First-principles data

[hybrid DFT (HSE06)] thallium manganese chloride (Tl2MnCl6) [Fm-3m, #225]: calculated energy gap = 1.54 eV
[DFT (r2SCAN)] K2ZnSn intermetallic [Cmcm, #63]: c-axis electron effective mass = 0.49 m₀, electron effective mass along the a axis = 0.83 m₀, b-axis electron effective mass = 2.1 m₀
[r²SCAN+rVV10] chromium titanium telluride (Cr4TiTe8) [P-3m1, #164]: formation energy from the elements = -0.53 eV/atom
[r²SCAN+rVV10] C8H5LiO4 [P21/c, #14]: bulk modulus B0 = 24 GPa
[r²SCAN+rVV10] H2IPr [R-3m, #166]: mean Bader basin volume V_Bader of Pr = 19.2 Å3, mean Bader basin volume V_Bader of H = 9.1 Å3, mean Bader basin volume V_Bader of I = 42.3 Å3
[r²SCAN+rVV10] In4I3Cl [Cmmm]: n-type DOS effective mass = 0.35 m₀, effective density of states in the conduction band at 300 K = 5.1e+18 cm^-3, energy of the next conduction band above the lowest one = 0.24 eV, hole eff. mass = 0.24 m₀, DOS effective mass m*_DOS (holes) = 0.24 m₀, 300 K effective density of valence-band states NV = 3e+18 cm^-3
[DFT (r2SCAN)] CaScGa intermetallic [Pnma, #62]: n-type DOS effective mass = 0.55 m₀, effective density of states in the conduction band at 300 K = 1e+19 cm^-3, energy of the next conduction band above the lowest one = 0.35 eV, hole eff. mass = 1.2 m₀, DOS effective mass m*_DOS (holes) = 4.2 m₀, 300 K effective density of valence-band states NV = 2.1e+20 cm^-3
[DFT (r2SCAN)] calcium indium nitride (Ca3In2N4) [C2/c, #15]: distance between the nearest indium and nitrogen atoms = 2.14 Å, distance between the nearest calcium and nitrogen atoms = 2.38 Å
[r²SCAN+U] NiRuTeO6 [P-31c]: crystal density = 6.43 g/cc
[DFT (r2SCAN)] CuAg8 intermetallic [I4/mmm, #139]: distance between the nearest copper and silver atoms = 2.67 Å, NN Ag–Ag separation = 2.90 Å
[DFT (r2SCAN)] Ca8Pt2In intermetallic [C2/m, #12]: unscreened Drude plasma frequency ħω_p = 2.49 eV, minimum unscreened plasma energy over polarizations = 2.30 eV, lowest volume plasmon energy Ep = 9.68 eV, plasmonic figure of merit −ε′/ε″ at 633 nm = 0.73, absorptance averaged over the solar spectrum in the opaque limit = 40 %, fraction of daylight transmitted by a 10-nm-thick film = 43 %
[DFT (r2SCAN)] Hf2V3Mn intermetallic [R-3m, #166]: calculated Eg (with SOC) = 0.00 eV